DFT results

AgAuN₂O₆ (P2) was studied in MACE-MPA-0+D3(BJ) (machine-learned potential), where its highest zone-centre vibration of the computed cell equals 1406 cm⁻¹.

AsFr₂Sb₂ (Fmmm) was studied in PET-MAD-S 1.6 (machine-learned potential), where its highest zone-centre vibration of the computed cell equals 230.8 cm⁻¹ and its energy of mixing from Fr2Sb3 and Fr2As3 in the Fmmm structure equals 14.62 meV/atom.

Cu₂O₆Pb₃Sr (C2) was studied in MACE-MPA-0 (machine-learned potential), where its highest zone-centre vibration of the computed cell equals 458.9 cm⁻¹.

Al₃Cu₅Pt₄Ta₂Ti₂ (Fmm2) was studied in EAM (force field) (remark: doubtful: it relaxed to a cell whose proportions differ from the given one's by over 8%), where its highest zone-centre vibration of the computed cell equals 336.7 cm⁻¹.